First-principles data

Calculations on In on the P site (InP) in cubic indium phosphide [F-43m] (charge -1, spin 1/2, about Cs symmetry, nucleus: In with 3 P at 2.56 to 2.61 Å and 1 In at 2.65 Å, 2.65 Å from the atom with the most spin, mean of 2 alike) with HSE (remark: the isotropic part lacks core polarization) yield a principal ¹¹⁵In hyperfine value (smallest in size) of 113 MHz, a principal ¹¹⁵In hyperfine value (middle in size) of 121 MHz and a principal ¹¹⁵In hyperfine value (largest in size) of 171 MHz.